Calculated properties

According to r2SCAN, Cs3RbAg2Bi2 (space group Pm) has a m_h* (harmonic average over directions) of 1.765 m₀. According to PET-OMAD-S (machine-learned potential), trigonal GaAl5PAs5 (space group #156) ((0001)-plane biaxial strain: +2.4%, cell clamped out of plane) has a strain energy of 13.43 meV/atom and a ⟨σ_∥⟩ (tension positive) of 3.761 GPa. At the HSE06 level, orthorhombic Sc4As3Se (space group #65) shows a volume of 20 Å3/atom. At the PET-MAD-S 1.6 (machine-learned potential) level, α-titanium ((10-10)-plane biaxial strain: +2.4%, cell clamped out of plane) shows a lowest ω_opt(Γ) (< 0 if imaginary) of 119.9 1/cm.